Ag1 As2 In3 S2 (space group P4̄m2, no. 115) | HSE06 | calculated smallest valence-to-conduction band separation at the same k-point: 0.64 eV
CsK2AlO3 (space group C2/m) | HSE06 | calculated smallest valence-to-conduction band separation at the same k-point: 4.51 eV
TlBi2F7 (space group Cmmm) | HSE06 | calculated smallest valence-to-conduction band separation at the same k-point: 4.96 eV
spinel zinc indate | r2SCAN | calculated smallest valence-to-conduction band separation at the same k-point: 1.93 eV
Nowotny–Juza LiMgAs | HSE06 | calculated smallest valence-to-conduction band separation at the same k-point: 2.52 eV
LiPN2 (space group I-42d) | HSE06 | calculated smallest valence-to-conduction band separation at the same k-point: 6.04 eV
Ba2 O3 Rb2 (space group R3̄m, no. 166) | HSE06 | calculated smallest valence-to-conduction band separation at the same k-point: 2.03 eV
Ga2 Mg1 N4 Sn1 (space group I4̄2m, no. 121) | r2SCAN | calculated smallest valence-to-conduction band separation at the same k-point: 1.65 eV